[r²SCAN] Ca3Pa2MgP6 [C2/m]: energy offset between the first and second valence bands = 0.00 eV
[r²SCAN+U] KCo2F6 [C2/m]: b-axis hole mass m_h,b = 3.0 m_e
[r²SCAN+rVV10] C13H14BrNO2S2 [P-1]: electron effective mass m_e* (3° off the b-axis) = 2.1 m_e, m_e* at 3° from the (100) plane normal = 5.1 m_e, electron effective mass in a direction tilted 2 degrees from the perpendicular to the ab plane = 8.0 m_e
[r²SCAN+rVV10] Sr2PdAu3Sb4 [P-4m2]: wavelength of the dip in reflectivity = 570 nm, reflectance at the dip = 42 %
[r²SCAN+rVV10] CaAuScTe3 [Cmcm]: calculated smallest direct gap including spin–orbit coupling (SOC) = 0.36 eV
[r²SCAN] ScNiRhIn [F-43m]: net magnetic moment μ = 0.1 Bohr magnetons per atom
[r²SCAN] LaZnIn4 [P2_1/m]: occupation n_5d per La atom = 2.3, centre of gravity of the occupied La 5d states with respect to the Fermi energy = -2.32 eV, occupation n_4f per La atom = 0.2, centre of gravity of the occupied La 4f states with respect to the Fermi energy = -1.12 eV, occupation n_3d per Zn atom = 9.9, centre of gravity of the occupied Zn 3d states with respect to the Fermi energy = -8.07 eV
[r²SCAN+rVV10] Tl3CeDy2S6 [C2/m] (remark: 4f levels left out): E_above_hull = 4 meV atom⁻¹, crystal density = 6.65 g/cm3, total magnetization excluding the 4f moments of dysprosium = 0.00 μB per formula unit, formation energy with SOC = -1.696 eV atom⁻¹
[r²SCAN] YNiSb [P6_3mc]: volume-normalized absorption cross section of a small nanosphere in water (400–700 nm) = 13 μm²/μm³, volume-normalized absorption cross section of a small nanosphere in water (700–1350 nm) = 2.2 μm²/μm³
[r²SCAN+U] FeInF6 [P-31c]: average QTAIM charge of Fe = 2.18 e, average QTAIM charge of In = 2.25 e, average QTAIM charge of F = -0.74 e
[r²SCAN] CaAg5In2 [Immm]: density of states at the Fermi level = 0.40 per eV per atom
[r²SCAN] Sc6Co2Ga [Immm]: occupation n_4p per Ga atom = 2.9, centre of gravity of the occupied Ga 4p states with respect to the Fermi energy = -1.87 eV